First-principles data

## TiNbCAs [P-6m2, no. 187], P_As (next to 6 Ti), 1 in 8
r²SCAN results
DOS within ~0.4 eV of EF: 0.298 states/eV per atom

## MgZr3 [R-3m, no. 166]
EAM (force field) results
remark: without LO-TO splitting
highest optical phonon frequency at Γ: 281 cm-1

## ordered Ba0.5Sr0.5Cd2 [F-43m, no. 216]
HSE results
DOS within ~0.4 eV of EF: 0.609 states/eV per atom

## Hf2Nb4CN5 [P3m1, no. 156], v_Hf[0] (next to 6 N), 48-atom cell
PBEsol+DMFT results
long-time d-shell moment in the paramagnet (maximum over sites): 0.077 μ_B
largest equal-time local magnetic moment of any d shell: 1.622 μ_B

## Zn3Cd3SeSTe4 [Cm, no. 8]
r²SCAN results
average distance from Zn to its 4 nearest neighbors: 2.569 Å

## PtNiCu2 [I4/mmm], Mn substituting for Ni, 1 in 8
r²SCAN results
remark: doubtful
substitutional energy: -1.25 eV

## Ti2NbRu3 [P4/mmm, no. 123]
GGA-PBEsol results
DOS within ~0.2 eV of EF: 0.584 states/eV per atom
G_VRH: 100.3 GPa
E_VRH: 264.4 GPa
second-order elastic constant C11: 402.3 GPa
second-order elastic constant C12: 144.1 GPa
second-order elastic constant C13: 175.7 GPa

## FeB-type hafnium monosilicide, v_Hf[0], 32-atom cell, Si-rich
GGA-PBEsol results
E_form: 1.96 eV

## LiMgPdSn (1 1 0) surface [F-43m, no. 216], 4.5 Å film
r2SCAN+rVV10 results
remark: doubtful: it includes the strain energy of another functional's geometry
surface formation energy: 1.00 J m⁻²

## Sc3Rh [Pnma, no. 62]
HSE12s results
calculated Eg: 0.00 eV
experiment: Sc3Rh (phase not stated): band gap 0 eV (a metal, no gap)

## MgTi2Pt2CuZn2 [P-4m2, no. 115], v_Pt[0] (8-fold site), 32-atom cell
r2SCAN+SOC results
DOS within ~0.4 eV of EF: 0.545 states/eV per atom

## 4H(b)-tantalum(IV) selenide, Cu_Ta (site 2 of 2), 1 in 12
optB88-vdW results
remark: doubtful: it includes the strain energy of another functional's geometry
substitutional energy: 3.24 eV